Calculated properties

| formula | symmetry | case | functional | remark | result |
|---|---|---|---|---|---|
| tungsten ditelluride | P6_3/mmc, hexagonal | temperature: 300 | Boltzmann equation in r2SCAN+rVV10 | relaxed again to a volume 12% larger than its try's | orientation-averaged phonon thermal conductivity at room temperature from r²SCAN Boltzmann transport calculations 18.23 W m-1 K-1; smallest principal value of the lattice thermal conductivity tensor at room temperature from the Boltzmann transport equation with r²SCAN 2.34 W m-1 K-1; max/min LTC anisotropy at room temperature (DFT-r2SCAN + BTE) 11.20; mean fractional phonon linewidth at room temperature from r²SCAN Boltzmann transport calculations 0.33 %; fractional contribution of intermode tunnelling to κph at room temperature from the phonon Boltzmann equation in r2SCAN 0.15 % |
| RhPS | R3, rhombohedral | - | r2SCAN+rVV10 | - | atomic volume 15.0 A^3/atom |